Task: estimate the r²SCAN+rVV10 result for BeK4Sb2 (No. 166).
Answer: density 2.44 g/cm3, formation energy ΔEcp relative to the most competing phases 0 meV atom⁻¹ and cohesive energy 2.36 eV/atom

Q: What does DFT (PBEsol) give for Ni2ZrAl (Fm-3m)?
A: The density is 7.05 g/cm3 and the total DOS at the Fermi energy is 0.81 per eV per atom.

Task: estimate the r2SCAN meta-GGA result for inverse perovskite InSc3N.
Answer: density 4.95 g/cm3, formation energy ΔEcp relative to the most competing phases -113 meV atom⁻¹, cohesive energy 5.13 eV/atom and total DOS at the Fermi energy 0.47 per eV per atom

Q: What does r2SCAN meta-GGA give for Pt2Si (I4/mmm)?
A: The density is 14.99 g/cm3, the cohesive energy is 6.11 eV/atom and the total DOS at the Fermi energy is 0.23 per eV per atom.
When it is measured, the density is 16.268 g/cm³ (X-ray).

Q: What does r2SCAN meta-GGA give for NiTa4Si (No. 124)?
A: The density is 14.23 g/cm3, the formation energy ΔEcp relative to the most competing phases is 53 meV atom⁻¹, the cohesive energy is 7.30 eV/atom and the total DOS at the Fermi energy is 0.69 per eV per atom.

Task: estimate the r2SCAN meta-GGA result for Pt2TmSi2 (No. 139).
Answer: density 12.17 g/cm3, formation energy ΔEcp relative to the most competing phases 66 meV atom⁻¹ and total DOS at the Fermi energy 0.52 per eV per atom

Task: estimate the r²SCAN+D4 result for alpha-titanium nitride bromide.
Answer: density 4.25 g/cm3 and formation energy ΔEcp relative to the most competing phases -63 meV atom⁻¹

Q: What does r²SCAN+rVV10 give for SnHgTl2Te4 (No. 121)?
A: The density is 7.90 g/cm3, the formation energy ΔEcp relative to the most competing phases is -17 meV atom⁻¹ and the cohesive energy is 2.66 eV/atom.

Q: What does r2SCAN meta-GGA give for L10 AuCu?
A: The density is 14.89 g/cm3, the formation energy ΔEcp relative to the most competing phases is -7 meV atom⁻¹, the cohesive energy is 3.71 eV/atom and the total DOS at the Fermi energy is 0.28 per eV per atom.
Experimentally, AuCu (tetra-auricupride, P4/mmm) has a density of 15.03 g/cm³.

Q: What does r²SCAN+rVV10 give for Ba2SbI (R-3m)?
A: The density is 4.81 g/cm3, the formation energy ΔEcp relative to the most competing phases is -26 meV atom⁻¹ and the cohesive energy is 3.85 eV/atom.

Task: estimate the r²SCAN+rVV10 result for half-Heusler NiYSb.
Answer: density 7.13 g/cm3, formation energy ΔEcp relative to the most competing phases -60 meV atom⁻¹ and cohesive energy 5.01 eV/atom

Q: What does r2SCAN meta-GGA give for double perovskite NbLa2LiO6?
A: The density is 6.10 g/cm3, the formation energy ΔEcp relative to the most competing phases is 5 meV atom⁻¹ and the cohesive energy is 6.60 eV/atom.

Task: estimate the DFT (PBEsol) result for cubic magnesium hexafluorozirconate.
Answer: density 2.99 g/cm3

Task: estimate the r2SCAN meta-GGA result for Nb3GeN (Cmcm).
Answer: density 8.38 g/cm3, formation energy ΔEcp relative to the most competing phases 28 meV atom⁻¹, cohesive energy 6.41 eV/atom and total DOS at the Fermi energy 0.41 per eV per atom

Q: What does r2SCAN meta-GGA give for LaLi3Sb2 (No. 164)?
A: The density is 4.80 g/cm3, the formation energy ΔEcp relative to the most competing phases is -29 meV atom⁻¹ and the cohesive energy is 3.33 eV/atom.

Q: What does r2SCAN meta-GGA give for BeTaB (No. 187)?
A: The density is 11.26 g/cm3, the formation energy ΔEcp relative to the most competing phases is -82 meV atom⁻¹, the cohesive energy is 6.71 eV/atom and the total DOS at the Fermi energy is 0.06 per eV per atom.